Cd3Ni2InO6 in C2/m was studied in DFT-r2SCAN, where its magnetic moment per atom equals 0.3 μB/atom. Within DFT-HSE06, Li3Ni4Sb7Sc4Zn3 in Imm2, #44 is found to have a magnetic moment per atom of 0.0 μB/atom.